First-principles data

r2SCAN+rVV10 gives B2 YAg(100) on triclinic HfZrO₄(001) [baddeleyite (001)] a d_min (film–substrate) of 2.25 Å and an interfacial dipole energy of -0.46 eV.
r2SCAN+rVV10 gives pyrite-type CuS₂(110) on rhombohedral BiFeO₃(112̄0) a d_min (film–substrate) of 1.90 Å and an interfacial dipole energy of 0.00 eV.
DFT-r2SCAN gives a crystalline MoWN₂ gate electrode on a-HfO₂, with 2 interfacial O atoms per nm² (remark: a learned potential made the glass; this method failed its lab check) a WF_eff of 4.405 eV.
r2SCAN+rVV10 gives tetragonal Pd₄S(100) on β-Mo₂N(101) a work of separation of 5.11 J/m2, a d_min (film–substrate) of 2.46 Å and a work function of Pd₄S minus that of Mo₂N of 1.16 eV.
r2SCAN+rVV10 with HSE06 band edges predicts that cubic AlP(100) with a bcc Li(100) overlayer (remark: this method failed a lab check: a barrier's change between two metals on one substrate) has a Schottky barrier height for electrons of 0.35 eV and a Schottky barrier height for holes of 1.92 eV.
DFT-HSE06 gives Ge_Si substitutional impurity at the TiN(111)∥Si(111) interface (1.95×10¹⁴ atoms/cm²) (remark: an idealized interface; the same calculation in r2SCAN failed its lab check) an energy of segregation from the silicon interior to the interface of -0.03 eV and a dopant-induced shift of the electron Schottky barrier of -0.01 eV.
r2SCAN+rVV10 with HSE06 band edges gives F-43m CuCl(110) on Pm-3m Ca3SnO(110) a VBO (CuCl − Ca₃SnO) of -2.45 eV and a CBO (CuCl − Ca₃SnO) of -0.32 eV.
r2SCAN+rVV10 with HSE06 band edges gives the rhombohedral KDyS₂(0001)/monoclinic V₂O₅(001) heterojunction (remark: 4f levels left out) a VBO (KDyS₂ − V₂O₅) of 2.12 eV and a CBO (KDyS₂ − V₂O₅) of 2.45 eV.
r2SCAN+rVV10 gives rhombohedral InGaZnO₄(112̄0) on loellingite FeAs₂(010) a work of separation of 0.97 J/m2, a d_min (film–substrate) of 1.77 Å and an interfacial dipole energy of -0.42 eV.
r2SCAN+rVV10 predicts that Pm-3m Ti3InN(111) on P312 SrGeTeO6(0001) has a d_min (film–substrate) of 3.14 Å and an interfacial dipole energy of 1.29 eV.
r2SCAN+rVV10 predicts that tetragonal Ni₃P(100) on tetragonal InGaAs₂(100) [zincblende (110)] has a d_min (film–substrate) of 2.21 Å and an interfacial dipole energy of 0.12 eV.
r2SCAN+rVV10 predicts that cementite-type Cr₃C(010) on InSe(0001) (P6₃/mmc) has a d_min (film–substrate) of 2.36 Å and an interfacial dipole energy of -0.48 eV.